crystal	symmetry	system	functional	remark	work function [eV]
AgAu5	-	slab cut parallel to the (10-10) plane, thickness ≈ 9 Å, indexed as {11-20} in the underlying hexagonal cell, Cu substituted for the outermost Au	optPBE-vdW	-	4.68
CsCl-type CoSc(110) surface	-	10.9 Å thick	LDA	doubtful	4.25
USi3 (uranium trisilicide)	Pm-3m	(111) surface plane, 11.5 Å thick	HSEsol	-	3.74
NiAuSnSb	P3m1	(11-20) surface, 4.1 Å film	HSE06	doubtful	4.39
Cu4Ag(101) surface	P4/mmm	10.6 Å thick	PBEsol	-	4.53
Ni3Mn(100) surface	I4/mmm	7.0 Å thick	PBEsol	not the ground state	4.71
NiZrHf2(110) surface	P4/mmm	11.2 Å thick	mBEEF	-	3.73
RhCoAs2(010) surface	P21/m	3.5 Å thick	r²SCAN-L	-	4.95